First-principles data

1. 1 ML H(fcc)/Ru(0001), C atom (in C9H24NO3Si, which has no bond to the surface; bonded to 2 H and 2 C) of reacted (3-aminopropyl)triethoxysilane (turned into C9H24NO3Si (with H from the slab, with no bond to the surface)), coverage 0.63 × 10¹⁴ cm⁻²: r2SCAN on r2SCAN+rVV10 geometries (remark: other products may be lower; the hole is probably overscreened in this small cell) Bader charge of C with the core hole (hole charge included) -1.04 e, increase in the adsorbate's Bader electron population with the core hole (an overestimate of the charge transfer) 0.23
2. surface decomposition of SiHBr3* to SiHBr2* + Br* on the Si termination of tetragonal-phase WSi2(112): rev-vdW-DF2 (remark: this method missed its lab check) activation energy from the adsorbed reactant 0.33 eV, ETS relative to the gas-phase reactant -0.17 eV
3. the aqueous cleavage of the Ge-Ge bond of Ge(OH)3-GeH3 (a cluster model of germanium) by F⁻, 3 further explicit waters, etchant at 1 mol/L, associative path: LC-ωPBE-D3(BJ)/SMD//B3LYP-D4 (remark: this method missed its lab check; in ωB97M-V/SMD it lies below a neighboring minimum, so is no barrier from that side) first transition-state free energy referenced to the reactants at infinite separation (germanium–fluorine bond formation, 25 °C) 42.1 kJ mol⁻¹
4. gaseous GeClI2, name: chlorodiiodogermyl radical: ωB97X-D3(BJ) harmonic vibrational wavenumber (mode 1 of 6, in increasing order) 65 cm⁻¹, harmonic vibrational wavenumber (mode 2 of 6, in increasing order) 102 cm⁻¹, harmonic vibrational wavenumber (mode 3 of 6, in increasing order) 120 cm⁻¹, harmonic vibrational wavenumber (mode 4 of 6, in increasing order) 231 cm⁻¹, harmonic vibrational wavenumber (mode 5 of 6, in increasing order) 288 cm⁻¹, harmonic vibrational wavenumber (mode 6 of 6, in increasing order) 424 cm⁻¹
5. amorphous SiO2 containing 1.4 free OH per nm², ligand transfer O* + PCl3 → O-PCl2* + Cl*, which hands Cl to a top Si atom (originally bonded to 4 O), 1.45 nm² slab cell: r2SCAN+rVV10 (remark: one patch of a glass that a learned potential made; the site is in a strained three-membered ring; the surface is metastable, as it has a lower form) length of the newly formed Cl-Si bond in the product 2.07 Å, length of the newly formed P-O bond in the product 1.62 Å
6. uncovered Si0.5Ge0.5(001) growth surface with 2×1 surface symmetry, reaction AsH3(g) → AsH2* + H* (dissociative adsorption) at the two atoms of one dimer (bare Si and bare Si), in-plane supercell area 2.46 nm²: RPBE//r2SCAN+rVV10 (remark: r2SCAN+rVV10 missed its lab check on barriers; one random arrangement of the alloy) transition-state energy relative to the adsorbed state 0.66 eV, transition state energy with respect to the isolated reactants 0.20 eV, Ea,rev 1.97 eV
7. reaction Co(CO)3(NO)(g) → Co(s) + C(s) + 2 CO2(g) + 1/2 N2(g): RPBE//rev-vdW-DF2 (remark: this method missed its lab check, putting depositions too far uphill) electronic reaction energy ΔEr -2.60 eV, reaction free energy ΔG(T = 200 °C, pi = 1 bar for each gas) -3.25 eV, reaction free energy ΔG(T = 300 °C, pi = 1 bar for each gas) -3.38 eV, reaction free energy ΔG(T = 400 °C, pi = 1 bar for each gas) -3.51 eV
8. an O vacancy with added 2 H near the interface of amorphous Al2O3 on amorphous InGaZn4O7, 1.0 Å into the amorphous InGaZn4O7 from interface 1: TASK (remark: one site in one model; the glass itself may hold the carrier; the same calculation in HSE06 missed its lab check) (+2/0) charge transition level above the VBM of amorphous InGaZn4O7 2.17 eV
9. gaseous Fe(CO)4(NCMe), name: (acetonitrile)tetracarbonyliron: ωB97M-V without VV10//ωB97X-D3(BJ) total dipole moment 7.05 D
10. amorphous Al2O3 with 7.2 OH per 100 Å² of surface, reaction O-H* + MoO2Cl2 → O-MoO2Cl* + HCl at a full inhibitor layer of benzenethiol (bound by PhSH + OH* → C6H5S* + H2O; 2.7 per nm²), less one molecule per cell,, A = 1.11 nm², P = 10 Pa: transition-state theory on ωB97M-V//r2SCAN+rVV10 (remark: not checked against measurements; one patch of a glass that a learned potential made; the slab has a lower form; with estimated vibrations) base-10 logarithm of the unimolecular rate constant from the adsorbed state in s⁻¹ at 400 °C 3.1
11. second transition state in the aqueous oxidation of the Ge-S bond of GeH2(OH)-SGeH3 (a cluster model of GeS2) by Br2, 3 further explicit waters, etchant at 1 mol/L, multistep oxidation; at this point: Ge-O forms and Ge-S breaks: ωB97M-V/SMD//B3LYP-D4 (remark: the vibrations don't confirm a saddle) bond order (Wiberg) of the Ge–S linkage to the departing fragment 0.78, central Ge atomic charge (IAO) 0.93 e, IAO charge on the leaving S -0.23 e
12. Al(C2H5)3 adsorbed on Al/Ir-terminated IrAl(110): rev-vdW-DF2 (remark: this method missed its lab check; a bond is so stretched that an adsorbate may be little more than its pieces; some starts fell apart, so it may be short-lived) ΔE_ads (negative for stable adsorption) -2.06 eV, energy of formation from Al(s), CH4(g) and H2(g) 2.34 eV
13. substitutional F at the O site in a-InGaZnO with In:Ga:Zn = 4:2:3, EF = E_CBM, chemical potentials from ½F2 and ½O2, O site with bonds of 1.82 Å to Ga, 1.97 and 2.02 Å to Zn and 2.26 Å to In before substitution: DFT-r2SCAN (remark: a learned potential made the glass; not checked against measurements; one site in one model; in a larger cell the conduction band may take its electrons) E_form, charge state -1 1.21 eV
14. gaseous RuEt⁺, triplet, rearranged, cation of: ethylruthenium: PBE0-D3(BJ)//ωB97X-D3(BJ) (remark: the singlet is spin-contaminated, so the true gap is probably about twice this) S–T gap E_singlet − E_triplet (without ZPVE) 0.40 eV
15. Mg/Hf co-substituted wurtzite AlN with cation-site fractions of 16.7% Mg and 16.7% Hf, (0001) thin film under +1% biaxial strain, one quasirandom Al32Mg8Hf8N48 supercell, monodomain state: DFT-r2SCAN (remark: the same calculation in r2SCAN+rVV10 missed its lab check) d33,eff of a clamped film along the film normal 12.63 pm/V
16. loss of one H atom from adsorbed CH3N(CH2)CH3 to the W(110) surface, leaving CH3N(CH)CH3* and H*: harmonic transition-state theory on rev-vdW-DF2 (remark: this method missed its lab check on barriers) 200 °C forward rate constant, log10(k/s⁻¹) 9.1, 300 °C forward rate constant, log10(k/s⁻¹) 9.8, 400 °C forward rate constant, log10(k/s⁻¹) 10.3, log10 kb (s⁻¹ per site, unit coverages) at 300 °C 4.5
17. a-InGaZnO (In:Ga:Zn = 1:2:1), Zn atom (bonded to 4 O at 1.85 to 2.05 Å), quenched structure 4, no defects: r2SCAN with semicore states (remark: such values missed their lab check; a learned potential made the glass; the sign means little, as η is near 1) electric quadrupole interaction constant C_Q(⁶⁷Zn) 23.1 MHz
18. CsCl-structured NiAl(110) on both sides of 6.9 Si atoms per square nanometre, written bottom/top, parallel close-packed rows: r2SCAN + Landauer transport (remark: this method missed its lab check on sharp joins of pure metals; an idealized interface; a lower structure may exist) RA product 0.638 fΩ m², mean reflection coefficient for electrons 39.6 %, ballistic Landauer conductance per unit area 0.6204 ×10¹⁵ S/m²
19. a-InGaZnO (In:Ga:Zn = 3:1:2), In atom (bonded to 6 O; to 5 O without the defect; 3.40 Å from the defect) at an O vacancy (charge +2; the missing O was bonded to 2 In and 1 Zn; nearest metals Zn at 2.0 Å, In at 2.3 Å, In at 2.6 Å, Ga at 3.2 Å and Zn at 3.3 Å): DFT-r2SCAN (remark: not checked against measurements; a learned potential made the glass; without the cell's charged background, about 0.2 eV higher per unit of positive charge; with the core hole its sign may differ) initial-state In 1s core-level shift (CLS) from the mean In binding energy in the defect-free film 0.20 eV, In 1s BE shift (initial state only, same atom, defective minus pristine) 0.39 eV
20. aqueous [In(C3H4N2)2(H2O)4]³⁺ ion, octahedral, singlet, ligand bound by 2 ring N, protonated at ring N ×2; ligand, in any protonation state: pyrazole: B3LYP-D4/C-PCM with no outer waters oxygen–hydrogen bond length for the most positive hydrogen 0.974 Å, zero-point energy 645.5 kJ mol⁻¹, coordination number of In 6
21. a-InGaZnO4 (cooling rate 3 K/ps), O atom (bonded to 1 In and 2 Ga; 3.20 Å from the defect) at an O vacancy (charge +2; the missing O was bonded to 3 In; nearest metals In at 1.9 Å, In at 2.3 Å, In at 2.3 Å, Ga at 3.0 Å and Ga at 3.5 Å): LAK on r2SCAN geometries (remark: such values missed their lab check; a learned potential made the glass) oxygen-17 quadrupolar coupling C_Q 4.72 MHz
22. Si-O bond breaking by H2O, with assistance from H3PO4, in the water-solvated Si(OSiH3)2F-OSiH3 cluster model of SiO2, 1 M etchant, 3 more waters treated explicitly, associative channel: r2SCAN-D4/SMD//B3LYP-D4 (remark: this method missed its lab check) reactant-complex free energy at 25 °C, referenced to the free reactants 29.7 kJ mol⁻¹, first transition-state free energy referenced to the reactants at infinite separation (silicon–oxygen bond formation, 25 °C) 59.4 kJ mol⁻¹, Gibbs free energy of the first intermediate (adduct) relative to the separated reactants at 25 °C 44.2 kJ mol⁻¹, second-intermediate free energy referenced to the free reactants (adduct, 25 °C) 53.6 kJ mol⁻¹, Gibbs energy ΔG at 25 °C of the third intermediate (an adduct) referenced to infinitely separated reactants 57.1 kJ mol⁻¹, Gibbs energy ΔG of the post-reactive complex relative to the reactants at infinite separation (25 °C) 37.7 kJ mol⁻¹
23. gas-phase dissociative electron attachment e⁻ + InHEt2 → InHEt + C2H5⁻: PBE0-D3(BJ)//ωB97X-D3(BJ) (remark: not checked against measurements) thermochemical onset at 0 K 2.72 eV
24. perovskite SrHfO3 with 1 Y for Hf and 1 interstitial H in 8 formula units, lowest arrangement found, stress-free, space group P1, pseudocubic axes a ≤ b ≤ c: DFT (LDA) (remark: not checked against measurements) length of lattice vector a 4.032 Å, unit-cell dimension b 4.055 Å, c-axis lattice constant 4.097 Å, V/Z 66.97 Å3, average M–X–M angle between connected octahedra 153.6 degrees, maximum deviation of the cell angles from 90° 0.6 degrees
25. otherwise H-passivated Si(001)-2×1 surface with rebonded SB steps, reaction Si2H6(g) → SiH3* + SiH3* (dissociative adsorption) at the two atoms of the upper terrace's last dimer (bare Si and bare Si), in-plane supercell area 4.73 nm²: transition-state theory on r2SCAN+rVV10 (remark: this method missed its lab check on barriers) base-10 logarithm of the per-site rate (s⁻¹, per free site) of barrier crossing from the gas at 1 Torr and 400 °C 0.2, base-10 logarithm of the per-site rate (s⁻¹, per free site) of barrier crossing from the gas at 1 Torr and 600 °C 0.6, base-10 logarithm of the per-site rate (s⁻¹, per free site) of barrier crossing from the gas at 1 Torr and 800 °C 0.9, base-10 logarithm of the per-site rate (s⁻¹, per free site) of barrier crossing from the gas at 1 Torr and 1000 °C 1.1, common logarithm of the rate constant in s⁻¹ for the adsorbed reactant to cross the barrier at 400 °C 9.0, common logarithm of the rate constant in s⁻¹ for the adsorbed reactant to cross the barrier at 600 °C 9.8
26. amorphous In-Ga-Zn oxide (In:Ga:Zn = 2:1:2), O atom (bonded to 2 Ga and 1 Zn; 3.22 Å from the defect) at an O vacancy holding one H (charge +1; as H on metal; the missing O was bonded to 1 In, 1 Ga and 1 Zn; nearest metals Ga at 1.6 Å, Zn at 2.0 Å, In at 2.4 Å, Zn at 3.5 Å and Zn at 3.7 Å): HSE06 on r2SCAN geometries (remark: such values missed their lab check; a learned potential made the glass) oxygen-17 quadrupolar coupling C_Q -4.26 MHz
27. a-InGaZnO (In:Ga:Zn = 3:1:1), In atom (bonded to 5 O; 3.84 Å from the defect) at an O vacancy holding one H (charge +1; as H on metal; the missing O was bonded to 2 In and 2 Zn; nearest metals Zn at 2.0 Å, In at 2.1 Å, In at 2.4 Å, Zn at 2.6 Å and Zn at 3.1 Å): LAK on r2SCAN geometries (remark: such values missed their lab check, which had only other elements; a learned potential made the glass) ¹¹⁵In quadrupolar coupling constant C_Q 255 MHz
28. orthorhombic PdSn3 (space group Cmce), r2SCAN-optimized geometry with lattice parameters b < c < a: LAK G/A (ballistic) across (001) 0.348 ×10¹⁵ S/m², G/A (ballistic) across (100) 0.365 ×10¹⁵ S/m², G/A (ballistic) across (010) 0.386 ×10¹⁵ S/m², G/A (ballistic) across (110) 0.404 ×10¹⁵ S/m², G/A (ballistic) across (101) 0.371 ×10¹⁵ S/m², G/A (ballistic) across (011) 0.367 ×10¹⁵ S/m²
29. elementary step CH3CH2OH* → CH3CH2O* + H* on F-covered Mo(110) with 10.7 preadsorbed F atoms per nm², slab cell with a surface area of 1.12 nm²: RPBE//rev-vdW-DF2 (remark: the layer has a lower arrangement that the search missed; the barrier may be too high, as the path starts above the reactants' lowest state; any barrier to entering the layer is left out) ETS relative to the gas-phase reactant 0.50 eV
30. elementary step Ta(NH3)Br3(ad) → TaBr3(ad) + NH3(ad) on ε-TaN(10-11) terminated by N atoms: harmonic transition-state theory on rev-vdW-DF2 (remark: this method missed its lab check on barriers) 200 °C forward rate constant, log10(k/s⁻¹) 5.0, 300 °C forward rate constant, log10(k/s⁻¹) 6.6, 400 °C forward rate constant, log10(k/s⁻¹) 7.7, log10 kb (s⁻¹ per site, unit coverages) at 300 °C 2.4
31. BCl3 on the (111) surface of iridium: optB88-vdW//rev-vdW-DF2 (remark: the same calculation in rev-vdW-DF2 missed its lab check) ΔE_ads (negative for stable adsorption) -1.23 eV, energy of formation from HCl(g), BH3(g) and H2(g) -3.65 eV
32. trigonal NV2 (space group P-31m), Cu at the vanadium position (Cu_{V}): RPBE on r2SCAN geometries (remark: not checked against measurements) dissolution energy of Cu with elemental bulk Cu and V as reference states 2.63 eV